DFT results

Formula; Space group; System; Method; Remark; Result
Zn2PtAg; P4/mmm; -; optB88-vdW; -; formation energy per atom -0.3 eV atom⁻¹
ordered Mg0.5Zn0.5O; P-6m2; +2.4% axial strain along [1-100] at fixed cross-section; PET-MAD-S 1.6 (machine-learned potential); -; "total energy per atom referenced to zero strain 3.768 meV per atom; longitudinal stress in uniaxial tension (+) or compression (−) 4.535 GPa"
KCuO; I4/mmm; biaxially strained by -1.5% in the (001) plane; DD-r²SCANH; -; calculated direct band gap 4.013 eV
Ti3S5Se; Cm; -; r²SCAN+rVV10; -; volume per atom 20 Å³ per atom
W4Ru; I4/m; -; PBEsol; -; lowest zone-center optical phonon frequency (negative if imaginary) 123.1 cm^-1
NaAuCdSiS2Se2; P1; constrained to the NaAgCdSiS2Se2 lattice; PBEsol; without LO-TO splitting; maximum zone-center phonon frequency (no LO-TO splitting) 518 cm^-1
rock-salt MgSe; Fm-3m; +3.6% shear strain between [110] and [001]; r2SCAN; -; "Tr(κL)/3 at 300 K 10.50 W m⁻¹ K⁻¹; mean κ_lat of the monoisotopic crystal at T = 300 K 10.84 W m⁻¹ K⁻¹"
HfTaSi2O7; C2; -; TM; -; calculated VBM–CBM gap 0.0 eV